Within r²SCAN+rVV10, the band of the Si-O stretch of OH bonded to Hf and Si (one mode per cell) at the reacting site before the step (O)2HfCl2* + H2O → (O)2HfCl(OH)* + HCl (earlier: HfCl4 binds at O-H and loses Cl as HCl, then the grafted group loses Cl as HCl to another O-H) on amorphous SiO2 with 4.1 OH per nm² (1.5 nm² cell) (remark: such values missed their lab check in r2SCAN+rVV10; one small patch, and a learned potential made the glass) is found to have a harmonic wavenumber of 811 cm-1.